{"compound": "low-density a-InGaZnO4 (ρ = 4.75 g/cm³)", "system": "O atom (bonded to 2 In, 1 Ga and 1 Zn; 3.04 Å from the defect) at interstitial H (charge -1; as H on metal; nearest metals Ga at 1.7 Å, In at 2.0 Å, In at 2.4 Å, In at 3.2 Å and Ga at 3.4 Å)", "method": "r2SCAN", "remark": "such values missed their lab check; a learned potential made the glass; usually not the lowest form at this charge; the sign means little, as η is near 1", "quadrupole coupling C_Q of ¹⁷O [MHz]": -2.70, "field-gradient asymmetry η": 0.91}